## the gas-phase oxidative addition Ru(C6H6) + HBr → RuH(C6H6)Br
CCSD(T)//ωB97X-D3(BJ) (ωB97X-V for some structures) results
remark: the same calculation in ωB97M-V missed its lab check on transition metals' reaction enthalpies
heat of reaction ΔH at 298 K: -262.6 kJ/mol

## reaction of AlH(CH3)2 with PH3 to form AlH(CH3)(PH2) and CH4 in the gas phase
r2SCAN-D4//ωB97X-D3(BJ) results
heat of reaction ΔH at 298 K: -53.8 kJ/mol

## the gas-phase oxidative addition RhCl(CO)2 + SiHCl3 → RhH(SiCl3)Cl(CO)2
r2SCAN-D4//ωB97X-D3(BJ) results
remark: the same calculation in ωB97M-V missed its lab check on transition metals' reaction enthalpies
heat of reaction ΔH at 298 K: -89.7 kJ/mol

## bimolecular oxidative-addition reaction between Ru(CO)3(g) and GeH4(g) producing RuH(GeH3)(CO)3(g)
r2SCAN-D4//ωB97X-D3(BJ) results
remark: the same calculation in ωB97M-V missed its lab check on transition metals' reaction enthalpies
heat of reaction ΔH at 298 K: -163.6 kJ/mol